When C11H17NS3 (P1, #1) is calculated with DFT-LDA (remark: doubtful), the mean electron mass is 5.91 m_e.

When B2CSe (I-42d, #122) (at the lattice parameters of B2CS) is calculated with HSE06 hybrid DFT, the calculated band gap is 1.51 eV.

When Pd4ZnO8 (R-3m) is calculated with r2SCAN meta-GGA, the lattice constant a is 6.159 Å, the lattice constant c is 14.80 Å, the density is 6.343 g/cm³ and the mean distance to the nearest neighbour is 2.042 Å.

We ran r²SCAN+D3(BJ) on InGa2Al3As6 (P3m1, #156) (+1.6% axial strain along [11-20] at fixed cross-section) and found that its mean electron mass is 0.16 m_e.

We ran HSE06 hybrid DFT on MgCdHg2Se4 (P3m1, #156) (ordered P3m1 structure with 20% unlike-atom pairs) and found that its volume is 28.6 Å³/atom.

We ran MS1 on BaCaHf2O6 (Fm-3m) (on the lattice of BaSrHf2O6) and found that its mean electron mass is 0.50 m_e.

We ran BLYP on Ag8Al3Ga3 (Pm, #6) (ordered Pm structure with 42% unlike-atom pairs) and found that its density of states within about 0.4 eV of the Fermi level is 0.289 states/eV per atom.

We ran HSE06 hybrid DFT on CsNa2Bi (Fm-3m, #225) and found that its volume is 34.2 Å³/atom.

We ran SevenNet-l3i5 (machine-learned potential) on Mg3La2O6 (R3m, #160) and found that its energy of formation is -2.79 eV/atom.

When Gd3S2F4 (I4/mmm, #139) (+1.5% axial strain in the [001] direction) is calculated with DFT (PBEsol), the mean transverse strain is -0.392 %.

We ran DFT-LDA on Co3Ga2 (P4/mmm, #123) (remark: doubtful) and found that its density of states within about 0.2 eV of the Fermi level is 0.946 states/eV per atom and its spin polarisation near the Fermi level is -29.21 %.

When W2NbS6 (P-6m2) is calculated with optB88-vdW (remark: doubtful: it includes the strain energy of another functional's geometry), the energy of formation is -1.09 eV/atom.